Calculated properties

formula	space group	theory	magnetic moment per atom [μ_B/atom]
Rb<sub>2</sub>TlLuF<sub>6</sub>	P2<sub>1</sub>	HSE06	0.00
La<sub>3</sub>LuO<sub>4</sub>Cl<sub>4</sub>	I4mm	HSE06	0.00